Calculated properties

We ran PBEsol on HSE06 bands+SOC on tetragonal AlGa2ScN4 (space group P-42m, no. 111) (under biaxial strain of -0.8% in the (100) plane) and found that its directionally averaged electron mobility at 300 K is 944.4 cm²/Vs, its average electron mobility in the strained plane at 300 K is 917.7 cm²/Vs and its electron mobility μ_⊥ (perpendicular to the strained plane, T = 300 K) is 997.8 cm²/Vs.
When rhombohedral PbPt2Zr2Si (space group R3m, no. 160) is calculated with PBEsol on HSE06 bands+SOC, the directionally averaged electron mobility at 300 K is 67.35 cm²/Vs, the in-plane (basal) electron mobility at 300 K is 67.93 cm²/Vs, the electron mobility μ_e in the c direction at 300 K is 66.19 cm²/Vs, the one-third of the trace of the hole mobility tensor at 300 K is 170.3 cm²/Vs, the hole mobility in the ab plane at 300 K is 223.6 cm²/Vs and the hole mobility parallel to c at T = 300 K is 63.75 cm²/Vs.
We ran PBEsol on HSE06 bands+SOC on tetragonal Zn3MgO4 (space group I-42m, no. 121) (+0.5% [100] uniaxial strain) and found that its directionally averaged electron mobility at 300 K is 217.1 cm²/Vs, its longitudinal electron mobility (parallel to stress, 300 K) is 220.5 cm²/Vs and its μ_n (⊥ stress, avg., 300 K) is 215.3 cm²/Vs.
We ran PBEsol on HSE06 bands+SOC on AlB2N3 (space group Imm2) (at 10 GPa) and found that its directionally averaged electron mobility at 300 K is 703.2 cm²/Vs and its one-third of the trace of the hole mobility tensor at 300 K is 154.7 cm²/Vs.
We ran PBEsol on HSE06 bands+SOC on rhombohedral AuSr2P (space group R-3m, no. 166) and found that its directionally averaged electron mobility at 300 K is 221.4 cm²/Vs, its in-plane (basal) electron mobility at 300 K is 205.6 cm²/Vs and its electron mobility μ_e in the c direction at 300 K is 253.0 cm²/Vs.
When orthorhombic TiSi3C4 (space group Amm2, no. 38) is calculated with PBEsol on HSE06 bands+SOC, the directionally averaged electron mobility at 300 K is 651.1 cm²/Vs.
We ran PBEsol on HSE06 bands+SOC on monoclinic In2MgGeN4 (space group Pm, no. 6) and found that its directionally averaged electron mobility at 300 K is 1060 cm²/Vs and its one-third of the trace of the hole mobility tensor at 300 K is 36.19 cm²/Vs.
When rhombohedral AlTe (space group R-3m, no. 166) is calculated with PBEsol on HSE06 bands+SOC, the directionally averaged electron mobility at 300 K is 97.22 cm²/Vs, the in-plane (basal) electron mobility at 300 K is 79.08 cm²/Vs, the electron mobility μ_e in the c direction at 300 K is 133.5 cm²/Vs, the one-third of the trace of the hole mobility tensor at 300 K is 198.3 cm²/Vs, the hole mobility in the ab plane at 300 K is 90.56 cm²/Vs and the hole mobility parallel to c at T = 300 K is 413.9 cm²/Vs.